Simulation summary

* Ca3Y3P3Te2S (Cm): DD-r2SCANH calculated band-gap energy 1.5 eV
* galena (PbS) (Fm-3m), Sn substituting for Pb, 3.7% Sn: DFT (r2SCAN) calculated widest gap in the density of states around E_F 0.623 eV, calculated energy gap between occupied and unoccupied states 0.623 eV; vs expt.: undoped PbS (Fm-3m): band gap 0.39 eV (300 K)
* Hf2WGa3 (R-3m): r2SCAN+SOC formation energy per atom -0.4 eV/atom
* YSc2GaN (P4/mmm), neutral boron interstitial defect, 30-atom supercell, referenced to the pure elements: DFT (r2SCAN) defect formation enthalpy ΔH_f 0.1 eV
* (110)-oriented RbPS3 surface (Immm), 5.4 Å thick film: DFT (LDA) electron affinity (EA) 3.3 eV
* Hf2Ni9Al (P4/mmm): DFT (r2SCAN) lattice parameter a 3.659 Å, cell length c 10.78 Å
* HgPb2Br4 (C2/m): r2SCAN+rVV10 electron effective mass m* 0.22 m₀
* LiCa2RuO6 (P21/c): DFT (r2SCAN) average DOS within approximately ±0.4 eV of the Fermi level 0.336 states/eV per atom, spin polarization near E_F 82.02 %, highest spin magnetic moment among all atomic sites 0.630 μB
* (100)-oriented D023 MgAg3 surface, 10.2 Å thick film: DFT (PBEsol) (remark: doubtful) average DOS within approximately ±0.2 eV of the Fermi level 0.365 states/eV per atom
* Co3Si (P63/mmc): HSEsol average DOS within approximately ±0.4 eV of the Fermi level 0.504 states/eV per atom
* In5Ga2P7 (R3m), germanium dopant on a gallium site (site 2 of 2), substitution level 1/6: DFT (r2SCAN) (remark: doubtful: the moment doesn't fit the electron count, so bands are partly filled on this k-mesh) calculated energy gap between occupied and unoccupied states 0.000 eV
* (100)-oriented VO2 surface (I4/m), 10.0 Å thick film: HSE03 (remark: doubtful: it includes the strain energy of another functional's geometry) surface energy σ 0.3 J/m²
* Sr2SbSnAs (P-1), neutral antimony-site vacancy, 30-atom supercell, referenced to the pure elements: optB88-vdW (remark: doubtful: it includes the strain energy of another functional's geometry) defect formation enthalpy ΔH_f 1.5 eV
* MgSnSi2O6 (R3), 2D sheet, 1-layer slab: rev-vdW-DF2 energy of cleavage 0.2 J/m²
* Ga5P4Sb (Cm), Sn substituting for Ga (site 3 of 5), 1 in 15: PET-MAD-S 1.6+D3(BJ) (machine-learned potential) substitution energy 1.1 eV
* (110)-oriented Ba2P surface (Fd-3m), 11.6 Å thick film: DFT (r2SCAN) mean nearest-neighbour (NN) spacing 3.062 Å, slab thickness d between the centres of the outermost atoms 9.051 Å, shortest nearest-neighbor distance 2.957 Å
* (10-10)-oriented IrCo5 surface (P-62m), 7.5 Å thick film: hybrid DFT (HSE06) total magnetic moment per atom 1.8 μB/atom
* HfPdSi (Pnma), neutral Al interstitial, 24-atom cell: SCAN+rVV10 calculated energy gap between occupied and unoccupied states 0.000 eV
* Pd2AgSb (Fm-3m): hybrid DFT (HSE06) average DOS within approximately ±0.2 eV of the Fermi level 0.391 states/eV per atom, average electron speed at the Fermi level 8.161 10⁵ m/s
* ZrRuAu2 (P4/mmm), neutral zirconium-on-ruthenium antisite defect, 32-atom simulation cell: MVS (remark: doubtful) average DOS within approximately ±0.4 eV of the Fermi level 0.401 states/eV per atom
* Ba2ThS6 (P42/nmc), (100) surface, 8.2 Å film: DFT (PBEsol) electron affinity (EA) 3.7 eV
* Ta2NbW5 (P-4m2), Sc substituting for Nb, 1 in 4: DFT (r2SCAN) substitution energy 1.2 eV
* orthorhombic CaZrO3 (Pnma): hybrid DFT (HSE06) median optical transition energy 10.04 eV
* (101)-oriented Ba2Cu3BiO6 surface (P4/mmm), 11.0 Å thick film: MACE-MPA-0 (machine-learned potential) surface energy σ 0.6 J/m²